We ran r2SCAN meta-GGA on Ca6Al2Sb (Immm) and found that its interband part of Im ε(ω) at a photon energy of 0.5 eV is 52, its interband part of Im ε(ω) at a photon energy of 0.75 eV is 28, its interband part of Im ε(ω) at a photon energy of 1 eV is 20, its interband part of Im ε(ω) at a photon energy of 1.25 eV is 20, its interband part of Im ε(ω) at a photon energy of 1.5 eV is 17 and its interband part of Im ε(ω) at a photon energy of 2 eV is 12.